Computed values

Q: What does GAM give for Ga₃AlAs₃Sb (space group R3m, #160)?
A: The bulk modulus is 50 GPa.

Task: estimate the MN12-SX result for Mg₂AsN₃ (space group Cmc2₁, #36).
Answer: computed band gap 4.26 eV

Q: What does HSE06+D3(BJ) give for Ti₂Sn₃S₇Se₃ (space group P3m1, #156)?
A: The formation energy is -0.91 eV/atom.

Task: estimate the DFT-PBEsol result for Al₈P₄As₃Sb (space group P3m1, #156) (remark: without LO-TO splitting).
Answer: highest zone-center phonon 454 cm-1

Q: What does MACE-MPA-0 (machine-learned potential) give for BaNi₂Si₂ (space group C2/m, #12) (remark: without LO-TO splitting)?
A: The highest zone-center phonon is 394 cm-1.

Task: estimate the HSE06+D3(BJ) result for Ti2NbTe2 (space group I4/mmm) (on the lattice of Hf2NbTe2).
Answer: lowest optical phonon at the zone centre (negative if imaginary) 43.59 cm⁻¹

Q: What does DFT-PBEsol give for TaNbSi (space group Fmmm, #69)?
A: The resistivity at 300 K is 39.0 μΩ cm.

Task: estimate the MACE-MPA-0 (machine-learned potential) result for Nb₂Pd₃ (space group Immm, #71) (-1.5% [010] uniaxial strain) (remark: without LO-TO splitting).
Answer: highest zone-center phonon 181 cm-1